LAK on r2SCAN geometries run on InGaZnO4 in the amorphous phase, O atom (bonded to 3 In at 2.05 to 2.13 Å), pristine structure from quench run 6 (remark: such values missed their lab check; a learned potential made the glass) finished: NQCC C_Q for ¹⁷O = 4.02 MHz